First-principles data

hydroxyl-terminated monoclinic HfO₂(-111) with 2.3 terminal and 2.3 bridged OH per nm², band of the bend of OH bonded to Hf and In (the higher in wavenumber of 2 such; one mode per cell) at the reacting site after the step O-H* + InMe3 → O-InMe2* + CH4, supercell cross-section 1.3 nm²
functional: r²SCAN+rVV10
remark: such values missed their lab check in r2SCAN+rVV10; noisy force constants; the product may have lower forms
ν̃_harm: 944 cm-1
harmonic frequency with H replaced by D: 707 cm-1

bare Ru(0001), band of the W-Cl stretch of Cl bonded to Ru and W (one mode per cell) at the reacting site after the step WCl4* → WCl3* + Cl* (earlier: WCl5 dissociates at its bond to Cl), 1.0 nm² cell
functional: PBEsol
remark: such values missed their lab check in r2SCAN+rVV10; the product may have lower forms
ν̃_harm: 321 cm-1